DFT results

In2S (indium(I) sulfide) (Cmcm), -3% biaxial strain in the (001) plane
functional: HSE
density of states within about 0.2 eV of the Fermi level: 0.159 states/eV per atom
mean in-plane stress, positive in tension: -4.548 GPa

Mg-Nb-Ag compound Mg2NbAg3 (P4/mmm)
functional: PBEsol+DMFT
largest lasting moment of a d shell in the paramagnet: 0.212 μB
largest instantaneous moment of a d shell: 1.821 μB
mass enhancement of the quasiparticles: 1.114

RbLiSO4 (lithium rubidium sulfate) (F-43m), on the lattice of CsLiSO4
functional: rSCAN
calculated smallest direct gap: 5.542 eV

MoWCo6 (Cmmm)
functional: r²SCAN
net magnetic moment: 0.55 μB per atom

Ti-Ta-Zn compound TiTaZn2 (P4/mmm)
functional: r²SCAN
volume: 15.5 Å³ per atom

Au-Pd-Sn compound AuPd2Sn (I-4m2), on the lattice of AuAg2Sn
functional: mBEEF
density of states within about 0.2 eV of the Fermi level: 0.510 states/eV per atom
mean Fermi velocity: 7.595 10⁵ m/s

Cu-Al compound CuAl3 (Pm-3n)
functional: SOGGA11
density of states within about 0.2 eV of the Fermi level: 0.400 states/eV per atom

PdCu4 (I4/m)
functional: r2SCAN+rVV10
calculated band gap: 0.00 eV